1. orthorhombic PdNi2AgSn2 (Cmmm): BEEF-vdW V/N 18.9 Å³/atom
2. orthorhombic SrGeO2 (Pmmn): GGA-PBEsol V/N 18.9 Å³/atom